DFT results

TiMnO4 (P2/c), (0 0 1) slab, thickness t = 7.3 Å
functional: DFT-PBEsol
remark: not the ground state
magnetization M: 0.50 μB per atom

Rb2NaMnF6 (I4/mmm), (1 0 0) slab, thickness t = 5.9 Å
functional: hybrid DFT (HSE06)
magnetization M: 0.40 μB per atom

Fe3CoNi3 (R3m)
functional: DFT (r2SCAN)
magnetization M: 1.78 μB per atom

Ti5CrRh4 (P4/mmm), (1 1 0) slab, thickness t = 8.4 Å
functional: DFT (r2SCAN)
remark: doubtful
magnetization M: 0.21 μB per atom

Eu2CN2Cl2 (C2/m), (1 0 0) slab, thickness t = 4.7 Å
functional: DFT (r2SCAN)
magnetization M: 2.00 μB per atom

CsRbLiDyBr6 (Pmmm)
functional: r²SCANh
magnetization M: 0.50 μB per atom

NiTi2O5 (Cmcm)
functional: hybrid DFT (HSE06)
magnetization M: 0.25 μB per atom

CoPt (I4_1/amd), (0 0 1) slab, thickness t = 9.4 Å
functional: hybrid DFT (HSE06)
remark: doubtful: the cells may be in different spin or electronic states, so their differences needn't come from the stated change
magnetization M: 1.28 μB per atom

ordered GdPd2Si0.5Ge1.5 (Amm2)
functional: DFT-PBEsol
magnetization M: 1.41 μB per atom

Cd4MnS4Se (I-4), (1 0 0) slab, thickness t = 9.2 Å
functional: hybrid DFT (HSE06)
magnetization M: 0.50 μB per atom

HfTiCoIn (P4mm)
functional: DFT (r2SCAN)
remark: doubtful
magnetization M: 0.35 μB per atom

tolbachite (copper(II) chloride) (C2/m), two-dimensional crystal, 1-layer-thick film
functional: rev-vdW-DF2
magnetization M: 0.32 μB per atom

Cd2CuP2O8 (P-1), (0 0 1) slab, thickness t = 13.0 Å
functional: DFT-PBEsol
magnetization M: 0.08 μB per atom

Fe2CoPtB2 (Fmm2)
functional: DFT (r2SCAN)
magnetization M: 1.09 μB per atom

Cr2TaNbC4 (R-3m), (11-20) surface, 6.1 Å film
functional: HISS
magnetization M: 0.72 μB per atom

Co4Ni8Cu (C2/m), (1 0 0) slab, thickness t = 7.7 Å
functional: DFT (r2SCAN)
magnetization M: 1.07 μB per atom